crystal	symmetry	system	functional	computed smallest direct gap [eV]
rhombohedral AlAs$_{2}$In$_{3}$P$_{2}$	R3m, no. 160	-	RS-DDH	1.067
orthorhombic CdMgO$_{4}$Zn$_{2}$	Cmmm, no. 65	shear strain of +0.75% between the [010] and [001] directions	vdW-DF2	0.765